{"compound": "H-passivated Si(100)-2×1 (one H on every dimer atom) after an uptake of 0.8 HF/nm²", "system": "recoil ejection of H from the surface, kick along the outward normal to the H atom, which has 1 H-Si bond to the surface and lies 0.01 Å below the highest atom, 1.18 nm² cell at 0 K", "method": "HSE06 on r2SCAN geometries", "remark": "the same calculation in r2SCAN missed its lab check on differences between elements' cohesive energies", "energy to remove a neutral H atom to infinity without relaxation [eV]": 3.49}